## 4H-polytype SiC(0001) with a full layer of H, one on each top Si atom, recoil ejection of SiH from the surface, kick 50° from the outward normal at a random open azimuth to the group SiH as a whole, which has 3 Si-C bonds to the surface and whose Si lies 1.49 Å below the highest atom, 0.98 nm² cell at 0 K
r²SCAN results
mean silicon-carbon bond length to the surface before the kick: 1.88 Å
Si-H interatomic distance within the group, before the kick: 1.49 Å
total Bader charge of the group before recoil: 2.05 e